| crystal | case | method | remark | core-level Ga 2p binding-energy shift (relative to its element's mean in the defect-free film) [eV] |
|---|---|---|---|---|
| amorphous In-Ga-Zn oxide (In:Ga:Zn = 2:1:2) | Ga atom (with a share of the trapped electrons; neighbours O at 1.90, 1.93, 1.93 and 2.11 Å; nearest metal Zn at 2.52 Å; 1.67 Å from the defect) at an O vacancy (charge 0; the missing O was bonded to 1 In, 1 Ga and 2 Zn; nearest metals Zn at 1.5 Å, Ga at 1.7 Å, In at 1.9 Å, Zn at 2.6 Å and Zn at 3.6 Å) | HSE06 ΔSCF on r2SCAN geometries | not checked against measurements; a learned potential made the glass | -0.20 |